transition-state theory on optB88-vdW//r2SCAN+rVV10 (no better than guessing on published processes) gives the initial uptake of HfCl4 after the inhibitor trimethylamine (100 Pa; a full layer wherever it stays) on clean Ru(0001) vs. amorphous HfO<sub>2</sub> with 6.7 OH/nm² (p<sub>precursor</sub> = 10 Pa) (remark: r2SCAN+rVV10 missed its lab check on sticking probabilities; first steps on ideal surfaces, not a film's selectivity; one patch of a glass that a learned potential made; the limits are for a further step that takes 1 s or no time; this approach missed its lab check on selectivity; uptake on HfO2 may be too high; uptake on Ru(0001) is rough) a lower limit of the common logarithm of the Ru(0001)-to-HfO<sub>2</sub> uptake-rate ratio at 350 °C of -4.0 and an upper limit of the common logarithm of the uptake rate on Ru(0001) divided by that on HfO<sub>2</sub>, 350 °C of -2.1.